DFT results

amorphous InGaZnO4 (cooled at 3 K/ps), In atom (with a share of the trapped electrons; neighbours O at 2.14, 2.29 and 2.37 Å; H at 2.16 Å; nearest metal In at 2.96 Å; 1.62 Å from the defect) at an O vacancy holding one H (charge -1; as H on metal; the missing O was bonded to 3 In; nearest metals In at 1.6 Å, In at 2.1 Å, In at 2.2 Å, Ga at 2.9 Å and Ga at 3.5 Å) by HSE06 ΔSCF on r2SCAN geometries (remark: not checked against measurements; a learned potential made the glass; metals trap two of the electrons, and in HSE06 such forms are almost never as stable as charge +1; without the cell's charged background, about 0.2 eV higher per unit of positive charge) → core-level In 3d binding-energy shift (relative to its element's mean in the defect-free film) -0.39 eV
amorphous In-Ga-Zn oxide (In:Ga:Zn = 5:1:3), In atom (with a share of the trapped electrons; neighbours O at 2.18, 2.19, 2.28, 2.31 and 2.52 Å; nearest metal In at 2.91 Å; 1.89 Å from the defect) at an O vacancy holding one H (charge -1; as H on metal; the missing O was bonded to 2 In, 1 Ga and 1 Zn; nearest metals In at 1.8 Å, In at 1.9 Å, In at 2.7 Å, In at 3.3 Å and Ga at 3.6 Å) by LAK ΔSCF on r2SCAN geometries (remark: not checked against measurements; a learned potential made the glass; it may ionize in a larger cell; metals trap two of the electrons, and in HSE06 such forms are almost never as stable as charge +1; without the cell's charged background, about 0.2 eV higher per unit of positive charge) → core-level In 3d binding-energy shift (relative to its element's mean in the defect-free film) -0.39 eV
amorphous In2O3, metal with a share of the trapped electrons at an O vacancy (charge 0) by LAK ΔSCF on r2SCAN geometries (remark: not checked against measurements; a learned potential made the glass; most sites may ionize in a larger cell; some sites aren't minima in HSE06; some sites include a lasting rearrangement of the glass) → core-level In 3d binding-energy shift (relative to its element's mean in the defect-free film, mean over 21 sites where that is In) -0.30 eV, core-level In 3d binding-energy shift (relative to its element's mean in the defect-free film, lowest of 21 sites where that is In) -0.94 eV, core-level In 3d binding-energy shift (relative to its element's mean in the defect-free film, highest of 21 sites where that is In) 0.21 eV, scatter (1σ) of the core-level In 3d binding-energy shift (over 21 sites where that is In) 0.24 eV, core-level In 3d binding-energy shift (relative to its element's mean in the defect-free film, mean over the 4 sites where it's bonded to 3 O) -0.51 eV, core-level In 3d binding-energy shift (relative to its element's mean in the defect-free film, mean over the 11 sites where it's bonded to 4 O) -0.27 eV
amorphous indium gallium zinc oxide with an atomic ratio of In:Ga:Zn = 3:1:1, In atom (with a share of the trapped electrons; neighbours O at 2.10, 2.16, 2.16, 2.18 and 2.52 Å; nearest metal Ga at 3.19 Å; 2.14 Å from the defect) at an O vacancy (charge 0; the missing O was bonded to 3 In and 1 Ga; nearest metals In at 2.1 Å, In at 2.1 Å, Ga at 2.2 Å, In at 2.4 Å and In at 2.6 Å) by r2SCAN ΔSCF (remark: not checked against measurements; a learned potential made the glass; it may ionize in a larger cell) → core-level In 3d binding-energy shift (relative to its element's mean in the defect-free film) -0.42 eV
amorphous In-Ga-Zn oxide (In:Ga:Zn = 3:1:2), In atom (neighbours O at 2.09, 2.13, 2.30 and 2.34 Å; H at 1.74 Å; nearest metal Ga at 3.07 Å; 1.74 Å from the defect) at interstitial H (charge -1; as H on metal; nearest metals In at 1.7 Å, Ga at 2.9 Å, In at 3.0 Å, In at 3.4 Å and In at 3.4 Å) by r2SCAN ΔSCF (remark: not checked against measurements; a learned potential made the glass; usually not the lowest form at this charge; without the cell's charged background, about 0.2 eV higher per unit of positive charge) → core-level In 3d binding-energy shift (relative to its element's mean in the defect-free film) -0.02 eV
amorphous InGaZnO4 capped with amorphous SiO2 (model no. 2), In atom (bonded to 5 O at 2.02 to 2.34 Å; 3.7 Å from the defect's centre; 1.3 Å into the amorphous InGaZnO4 from the interface) at N on O's site with added H (charge +4; spin moment 2 μB; 2.6 Å into the amorphous InGaZnO4 from the interface) in a stack by HSE06 ΔSCF (remark: atoms' shifts narrowly missed their lab check; one small model of the interface; the mean of any spin-split line; includes a wider rearrangement of the stack) → core-level In 3d binding-energy shift (relative to the mean line inside the amorphous InGaZnO4 without the defect) 1.57 eV
amorphous indium gallium zinc oxide with an atomic ratio of In:Ga:Zn = 1:1:2, In atom (with a share of the trapped electrons; neighbours O at 2.19, 2.19, 2.19 and 2.37 Å; nearest metal In at 2.86 Å; 2.92 Å from the defect) at an O vacancy holding one H (charge -1; as H on metal; the missing O was bonded to 1 In and 2 Zn; nearest metals Zn at 1.9 Å, Zn at 2.3 Å, Zn at 2.9 Å, In at 2.9 Å and Zn at 3.3 Å) by r2SCAN ΔSCF (remark: not checked against measurements; a learned potential made the glass; it may ionize in a larger cell; metals trap two of the electrons, and in HSE06 such forms are almost never as stable as charge +1; includes a lasting rearrangement of the glass; without the cell's charged background, about 0.2 eV higher per unit of positive charge) → core-level In 3d binding-energy shift (relative to its element's mean in the defect-free film) -0.58 eV
indium gallium oxide (amorphous, 3 In per 1 Ga), In atom (neighbours O at 2.12, 2.12, 2.13 and 2.18 Å; H at 1.80 Å; nearest metal Ga at 3.12 Å; 1.8 Å from the defect) at interstitial H (charge -1; as H on metal; nearest metals In at 1.8 Å, In at 2.0 Å, Ga at 2.8 Å, In at 3.0 Å and Ga at 3.1 Å) by r2SCAN ΔSCF (remark: not checked against measurements; a learned potential made the glass; usually not the lowest form at this charge; without the cell's charged background, about 0.2 eV higher per unit of positive charge) → core-level In 3d binding-energy shift (relative to its element's mean in the defect-free film) -0.18 eV
zinc-blende InP (F-43m), vacancy of In next to a vacancy of P, charge -2, atom: In with 4 P at 2.52 to 2.59 Å, 4.0 Å from the defect by PBEsol ΔSCF on r2SCAN geometries (remark: such values missed their lab check, which had only other elements; one k-point can split like atoms by about 0.3 eV) → core-level In 3d binding-energy shift (relative to the perfect crystal) -0.67 eV
indium gallium oxide (amorphous, 1 In per 1 Ga), In atom (with a share of the trapped electrons; neighbours O at 2.08, 2.14, 2.17 and 2.50 Å; nearest metal Ga at 2.55 Å; 2.19 Å from the defect) at an O vacancy (charge 0; the missing O was bonded to 1 In and 2 Ga; nearest metals Ga at 1.6 Å, In at 2.2 Å, Ga at 3.1 Å, Ga at 3.7 Å and In at 3.8 Å) by r2SCAN ΔSCF (remark: not checked against measurements; a learned potential made the glass) → core-level In 3d binding-energy shift (relative to its element's mean in the defect-free film) -0.49 eV
amorphous indium gallium zinc oxide with an atomic ratio of In:Ga:Zn = 1:1:4, In atom (with a share of the trapped electrons; neighbours O at 2.15, 2.17, 2.27, 2.36 and 2.53 Å; nearest metal In at 2.90 Å; 3.18 Å from the defect) at interstitial H (charge -1; as a hydroxyl; nearest metals Zn at 2.2 Å, Zn at 2.7 Å, In at 2.7 Å, Zn at 2.7 Å and Zn at 2.8 Å) by LAK ΔSCF on r2SCAN geometries (remark: not checked against measurements; a learned potential made the glass; it may ionize in a larger cell; metals trap two of the electrons, and in HSE06 such forms are almost never as stable as charge +1; without the cell's charged background, about 0.2 eV higher per unit of positive charge) → core-level In 3d binding-energy shift (relative to its element's mean in the defect-free film) -0.55 eV
amorphous In-Ga-Zn oxide (In:Ga:Zn = 1:2:1), In atom (with a share of the trapped electrons; neighbours O at 2.10, 2.30, 2.37 and 2.59 Å; nearest metal In at 2.76 Å; 1.81 Å from the defect) at an O vacancy (charge 0; the missing O was bonded to 3 In; nearest metals In at 1.8 Å, In at 2.0 Å, In at 2.6 Å, Ga at 3.4 Å and Ga at 4.0 Å) by LAK ΔSCF on r2SCAN geometries (remark: not checked against measurements; a learned potential made the glass; includes a lasting rearrangement of the glass) → core-level In 3d binding-energy shift (relative to its element's mean in the defect-free film) -0.44 eV
elemental silicon (Si), C on a lattice site paired with In on a lattice site, charge -1, atom: In with 1 C at 2.31 Å and 3 Si at 2.56 Å, part of the defect by HSE06 ΔSCF on r2SCAN geometries (remark: such values missed their lab check, which had only other elements; one k-point can split like atoms by about 0.3 eV) → core-level In 3d binding-energy shift (relative to In on Si's site at charge -1) 0.37 eV
amorphous HfO2 on an amorphous In2O3 substrate, In atom (bonded to 5 O at 2.05 to 2.26 Å; 2.8 Å from the defect's centre; 2.4 Å into the amorphous In2O3 from the interface) at an O vacancy with added NH (charge +4; 1.3 Å into the amorphous In2O3 from the interface) in a stack by PBEsol ΔSCF on HSE06 geometries (remark: atoms' shifts narrowly missed their lab check; one small model of the interface; includes a wider rearrangement of the stack; atoms move off their sites; the passivant doesn't stay bonded at the defect) → core-level In 3d binding-energy shift (relative to the same atom without the defect) 0.58 eV, initial-state part of the In 3d shift (relative to the same atom without the defect) 0.70 eV, final-state (screening) part of the In 3d shift (relative to the same atom without the defect) -0.12 eV
amorphous indium gallium zinc oxide with an atomic ratio of In:Ga:Zn = 2:1:1, In atom (with a share of the trapped electrons; neighbours O at 2.18, 2.26, 2.35 and 2.46 Å; nearest metal Zn at 2.60 Å; 4.01 Å from the defect) at interstitial H (charge -1; as a hydroxyl; nearest metals In at 2.5 Å, Zn at 2.5 Å, In at 2.6 Å, In at 2.6 Å and Zn at 2.7 Å) by r2SCAN ΔSCF (remark: not checked against measurements; a learned potential made the glass; metals trap two of the electrons, and in HSE06 such forms are almost never as stable as charge +1; without the cell's charged background, about 0.2 eV higher per unit of positive charge) → core-level In 3d binding-energy shift (relative to its element's mean in the defect-free film) -0.26 eV
amorphous In-Ga-Zn oxide (In:Ga:Zn = 4:2:3), In atom (with a share of the trapped electrons; neighbours O at 2.15, 2.19 and 2.35 Å; H at 2.09 Å; nearest metal In at 2.75 Å; 1.44 Å from the defect) at an O vacancy holding one H (charge -1; as H on metal; the missing O was bonded to 3 In; nearest metals In at 1.4 Å, In at 2.1 Å, In at 2.3 Å, Zn at 2.9 Å and Zn at 3.3 Å) by LAK ΔSCF on r2SCAN geometries (remark: not checked against measurements; a learned potential made the glass; it may ionize in a larger cell; metals trap two of the electrons, and in HSE06 such forms are almost never as stable as charge +1; without the cell's charged background, about 0.2 eV higher per unit of positive charge) → core-level In 3d binding-energy shift (relative to its element's mean in the defect-free film) -0.24 eV
Al2O3 on arsenic-terminated (001) In0.5Ga0.5As, In atom (bonded to 4 As at 2.61 to 2.62 Å; 8.4 Å into the In0.5Ga0.5As from the interface) in a stack by r2SCAN ΔSCF on HSE06 geometries (remark: atoms' shifts narrowly missed their lab check; one small model of the interface; the alloy is an ordered stand-in) → core-level In 3d binding-energy shift (relative to the mean line inside the In0.5Ga0.5As) 0.00 eV
amorphous indium gallium zinc oxide with an atomic ratio of In:Ga:Zn = 10:1:1, In atom (with a share of the trapped electrons; neighbours O at 2.14, 2.18, 2.39 and 2.49 Å; nearest metal In at 3.20 Å; 1.79 Å from the defect) at an O vacancy (charge 0; the missing O was bonded to 3 In; nearest metals In at 1.8 Å, In at 1.8 Å, In at 3.0 Å, In at 3.2 Å and In at 3.5 Å) by HSE06 ΔSCF on r2SCAN geometries (remark: not checked against measurements; a learned potential made the glass) → core-level In 3d binding-energy shift (relative to its element's mean in the defect-free film) -0.44 eV
amorphous In-Ga-Zn oxide (In:Ga:Zn = 4:1:1), In atom (with a share of the trapped electrons; neighbours O at 2.10, 2.11, 2.11, 2.15 and 2.53 Å; nearest metal In at 2.88 Å; 6.21 Å from the defect) at interstitial H (charge -1; as a hydroxyl; nearest metals Zn at 2.2 Å, In at 2.4 Å, In at 2.6 Å, Ga at 2.7 Å and Zn at 3.2 Å) by r2SCAN ΔSCF (remark: not checked against measurements; a learned potential made the glass; the structure isn't a minimum in HSE06; metals trap two of the electrons, and in HSE06 such forms are almost never as stable as charge +1; includes a lasting rearrangement of the glass; without the cell's charged background, about 0.2 eV higher per unit of positive charge) → core-level In 3d binding-energy shift (relative to its element's mean in the defect-free film) -0.35 eV
amorphous indium gallium zinc oxide with an atomic ratio of In:Ga:Zn = 2:1:2, In atom (with a share of the trapped electrons; neighbours O at 2.16, 2.24, 2.24, 2.29 and 2.43 Å; nearest metal Zn at 2.66 Å; 2.57 Å from the defect) at interstitial H (charge -1; as a hydroxyl; nearest metals Zn at 2.5 Å, In at 2.6 Å, Ga at 2.6 Å, Zn at 2.6 Å and Zn at 2.7 Å) by HSE06 ΔSCF on r2SCAN geometries (remark: not checked against measurements; a learned potential made the glass; it may ionize in a larger cell; metals trap two of the electrons, and in HSE06 such forms are almost never as stable as charge +1; without the cell's charged background, about 0.2 eV higher per unit of positive charge) → core-level In 3d binding-energy shift (relative to its element's mean in the defect-free film) -0.78 eV
amorphous In-Ga-Zn oxide (In:Ga:Zn = 1:3:2), In atom (neighbours O at 2.11, 2.12, 2.15 and 2.19 Å; H at 1.80 Å; nearest metal Zn at 3.00 Å; 1.8 Å from the defect) at interstitial H (charge -1; as H on metal; nearest metals In at 1.8 Å, Zn at 2.0 Å, In at 2.8 Å, Ga at 2.9 Å and Zn at 3.2 Å) by HSE06 ΔSCF on r2SCAN geometries (remark: not checked against measurements; a learned potential made the glass; usually not the lowest form at this charge; without the cell's charged background, about 0.2 eV higher per unit of positive charge) → core-level In 3d binding-energy shift (relative to its element's mean in the defect-free film) -0.25 eV
indium zinc oxide (amorphous, 1 In per 3 Zn), In atom (neighbours O at 2.11, 2.14, 2.15, 2.19 and 2.23 Å; nearest metal Zn at 3.05 Å; 1.65 Å from the defect) at an O vacancy (charge +2; the missing O was bonded to 2 In and 2 Zn; nearest metals In at 1.6 Å, Zn at 2.8 Å, In at 2.8 Å, Zn at 3.2 Å and Zn at 3.2 Å) by HSE06 ΔSCF on r2SCAN geometries (remark: not checked against measurements; a learned potential made the glass; includes a lasting rearrangement of the glass; without the cell's charged background, about 0.2 eV higher per unit of positive charge) → core-level In 3d binding-energy shift (relative to its element's mean in the defect-free film) 0.65 eV
amorphous indium gallium zinc oxide with an atomic ratio of In:Ga:Zn = 2:2:1, In atom (neighbours O at 2.02, 2.07, 2.09, 2.23 and 2.37 Å; nearest metal Ga at 3.28 Å; 2.66 Å from the defect) at interstitial H (charge +1; as a hydroxyl; nearest metals Ga at 2.4 Å, In at 2.6 Å, In at 2.7 Å, In at 3.0 Å and Ga at 3.3 Å) by r2SCAN ΔSCF (remark: not checked against measurements; a learned potential made the glass; includes a lasting rearrangement of the glass; without the cell's charged background, about 0.2 eV higher per unit of positive charge) → core-level In 3d binding-energy shift (relative to its element's mean in the defect-free film) 0.39 eV
amorphous indium gallium zinc oxide with an atomic ratio of In:Ga:Zn = 5:1:6, metal with a share of the trapped electrons at an O vacancy holding one H (charge -1; with two electrons trapped on metals) by LAK ΔSCF on r2SCAN geometries (remark: not checked against measurements; a learned potential made the glass; without the cell's charged background, about 0.2 eV higher per unit of positive charge; most sites may ionize in a larger cell; some sites aren't minima in HSE06; some sites include a lasting rearrangement of the glass; most sites are probably less stable than at charge +1) → core-level In 3d binding-energy shift (relative to its element's mean in the defect-free film, mean over 14 sites where that is In) -0.36 eV, core-level In 3d binding-energy shift (relative to its element's mean in the defect-free film, lowest of 14 sites where that is In) -0.77 eV, core-level In 3d binding-energy shift (relative to its element's mean in the defect-free film, highest of 14 sites where that is In) -0.02 eV, core-level In 3d binding-energy shift (relative to its element's mean in the defect-free film, mean over the 4 sites where it's bonded to 3 O) -0.27 eV, core-level In 3d binding-energy shift (relative to its element's mean in the defect-free film, mean over the 4 sites where it's bonded to 3 O and 1 H) -0.39 eV, core-level In 3d binding-energy shift (relative to its element's mean in the defect-free film, mean over the 5 sites where it's bonded to 4 O) -0.37 eV